DFT results

With LAK ΔSCF on r²SCAN geometries, we obtain for Ga2O3 in the amorphous phase (pristine structure) (remark: such values missed their lab check; a learned potential made the glass) a change in the mean binding-energy difference O 1s less Ga 2p (relative to crystalline β-Ga2O3, mean over 4 quenched samples) of -0.09 eV, a change in the mean binding-energy difference O 1s less Ga 2p (relative to crystalline β-Ga2O3, lowest of 4 quenched samples) of -0.14 eV, a change in the mean binding-energy difference O 1s less Ga 2p (relative to crystalline β-Ga2O3, highest of 4 quenched samples) of -0.06 eV and a 1 × standard deviation of the change in the average binding-energy difference, O 1s minus Ga 2p, over 4 melt-quenched models of 0.04 eV.